Compound & Symmetry & System & Theory & Remark & Result \\
\hline
a shorted capacitor of tetragonal (P4mm) BaTiO3 (001) between Al(001) electrodes & - & 17 cation planes thick, ending in BaO, fcc Al strained to fit the film, started as one domain, polarity named as it started & spin-polarized r²SCAN+rVV10 on geometries relaxed without spin & the same calculation in HSE06 missed its lab check; the film split into two opposed domains, so its polarization and field are only means; an electrode reconstructed; sensitive to spin; carriers spilled into the film in r2SCAN+rVV10, so barriers and fields reflect a pinned band edge, not the interface; rough, as the potential in the film isn't linear & electron barrier (interface that the polarization points away from) -0.40 eV; electron barrier (interface that the polarization points toward) -0.34 eV; hole barrier (interface that the polarization points away from) 2.58 eV; hole barrier (interface that the polarization points toward) 2.52 eV \\
the reaction CoH(PF3)4* → CoH(PF3)3* + PF3* on Co/Si-terminated CoSi2(110) & - & - & rev-vdW-DF2 & this method puts whole depositions too far uphill & reaction energy (each species adsorbed separately) -2.35 eV \\
isolated Ca atom dissolved in borosilicate glass (B/Si = 4/15) & - & defect charge +1, E_F at mid-gap, mean over cells (lowest-energy site in each) & r²SCAN & not checked against measurements; the glass is a bond-switching model; charge or spin leaves the guest in some cells & solution energy (against bulk Ca) -0.64 eV; solution energy (against a free Ca atom) -2.75 eV \\
Br-modified (100) Si (2×1 reconstruction, starting termination of one H per dimer atom, 3.4 Br-for-H substitutions per nm²) & - & recoil ejection of SiBr from the surface, SiBr with 3 Si-Si bonds to the surface given 19.03 eV of translational energy straight out along the normal, its Si starting 2.07 Å under the highest atom, single run in a 1.18 nm² cell at 0 K & r²SCAN molecular dynamics & - & magnetic moment within the SiBr's atomic spheres (at 72.38 fs) 0.00 μB; magnetic moment within the SiBr's atomic spheres (at 84.34 fs) 0.00 μB; magnetic moment within the SiBr's atomic spheres (at 96.88 fs) 0.06 μB; magnetic moment within the SiBr's atomic spheres (at 109.93 fs) 0.06 μB; magnetic moment within the SiBr's atomic spheres (at 123.13 fs) 0.09 μB \\
a-InGaZnO4 & - & H atom (neighbours In at 1.71 Å (which has 5 O); nearest O at 2.49 and 2.53 Å) at an O vacancy holding one H (charge -1; as H on metal; the missing O was bonded to 1 In and 2 Ga; nearest metals Ga at 1.7 Å, Ga at 1.8 Å, In at 2.4 Å, Zn at 2.8 Å and Zn at 3.2 Å) & HSE06 on r²SCAN geometries & such values missed their lab check, which had only other elements; a learned potential made the glass; metals trap two of the electrons, and in HSE06 such forms are almost never as stable as charge +1 & quadrupole coupling C_Q of ²H 0.062 MHz; field-gradient asymmetry η 0.14 \\
adsorbed H2O2 on Ir(111) with preadsorbed CH2CHCH2 at 2.9 per nm² & - & periodic surface cell of 1.03 square nanometres & r²SCAN+rVV10//rev-vdW-DF2 & the same calculation in rev-vdW-DF2 missed its lab check on clean surfaces; it binds differently on the clean surface & change in adsorption energy from the clean surface (positive if weaker) 0.13 eV \\
*CHOH → *HCO + *H on Mo5Si3(110) (Si-terminated) & - & - & optB88-vdW//rev-vdW-DF2 & not checked against measurements & reaction energy (each species adsorbed separately) -0.76 eV \\
indium gallium oxide (amorphous, 1 In per 1 Ga) & - & O atom (bonded to 1 In and 2 Ga; 3.72 Å from the defect) at an O vacancy (charge +2; the missing O was bonded to 1 In and 2 Ga; nearest metals Ga at 2.2 Å, Ga at 2.3 Å, In at 2.5 Å, Ga at 2.8 Å and Ga at 3.6 Å) & HSE06 on r²SCAN geometries & such values missed their lab check; a learned potential made the glass & quadrupole coupling C_Q of ¹⁷O 4.62 MHz \\
Zn2SnO4 (P4122) with W/(W+Sn) = 6.25% (7.7×10²⁰ cm⁻³) & - & periodic charge-neutral doping, pristine r2SCAN lattice constants, SOC not included & LAK on r²SCAN geometries & not checked against measurements; dopant states pin the Fermi level, so the carrier count is an estimate & spectral weight kept by the unfolded band (conduction band, at the level that one electron per dopant would reach) 77 %; share of the band on W (conduction band, at the level that one electron per dopant would reach) 10 %; share of the band on the replaced atom before doping (conduction band, at the level that one electron per dopant would reach) 1.4 % \\
cleavage of the CrF4–F bond in gas-phase CrF5 & - & - & CCSD(T)//ωB97X-D3(BJ) & not checked against measurements; some of this molecule's thresholds have a large triples correction & bond dissociation energy at 0 K 1.35 eV \\
WC & P-6m2 & WC-type structure, in shear on (11-20) along [0001], other stresses relaxed & RPBE & - & true shear stress (at 21% shear strain) 38.2 GPa; true shear stress (at 24.5% shear strain) 37.4 GPa \\
hafnium zirconate & Pc, #7 & hafnium-site tantalum (Ta_Hf), polar orthorhombic phase, Hf and Zr in alternate (001) planes, charge 0, spin 1/2, about C1 symmetry, nucleus: O with 1 Ta at 2.12 Å, 2 Zr at 2.15 to 2.25 Å and 1 Hf at 2.25 Å, 2.12 Å from the atom with the most spin & r²SCAN on HSE06 geometries & - & quadrupole coupling eQVzz/h of ¹⁷O 0.91 MHz; net spin on the atom (in its Voronoi cell) 0.038 electrons \\
thermal ALD of TiSi2 from TiCl4 first, then SiCl4, then H2, on an Si-terminated C49-TiSi2(021) surface with a < c < b & - & doses: 10 Pa for 2 s then 100 Pa for 10 s then 100 Pa for 10 s, with 5 s purges & a mean-field microkinetic model on rev-vdW-DF2 (worse than guessing on published processes) & this model missed its lab check; no growth of TiSi2; that may be false, as this functional puts deposition too far uphill & net Si growth per cycle (400 °C) -0.0065 atoms/nm² \\
single zinc adatom at the B-type step edge, with its triangular microfacet, on copper (111) & - & - & transition-state theory on r²SCAN+rVV10 & this method missed its lab check on barriers & rate per path of hopping along the step's foot (25 °C) 1.4e+07 s⁻¹; rate per path of hopping along the step's foot (100 °C) 1.6e+08 s⁻¹; rate per path of hopping along the step's foot (250 °C) 2.4e+09 s⁻¹; rate per path of hopping along the step's foot (400 °C) 1.1e+10 s⁻¹ \\
loss of one O atom from adsorbed HCOOH to the Ru(0001) surface, leaving CHOH* and O*, at a PF3 precoverage of 2.9 per nm² & - & periodic surface cell of 1.02 square nanometres & harmonic transition-state theory on r²SCAN+rVV10//rev-vdW-DF2 & the same calculation in rev-vdW-DF2 missed its lab check on clean surfaces' barriers; any barrier to entering the layer is left out & log10 of the reaction probability per collision from the gas (300 °C, if the layer doesn't block it) -1.4 \\
hydroxylated (101) face of α-cristobalite SiO2 with 4.9 OH nm⁻² present as single silanols & - & band of the Hf-O stretch of O bonded to B and Hf (one mode per cell) at the reacting site after the step B-O-H* + HfCl4 → B-O-HfCl3* + HCl (earlier: BCl3 binds at O-H and loses Cl as HCl, then H2O replaces the grafted group's Cl with OH, releasing HCl (twice)), slab model with a cell area of 1.6 nm² & rev-vdW-DF2 & the product may have lower forms & mean length of the stretching bonds 2.068 Å \\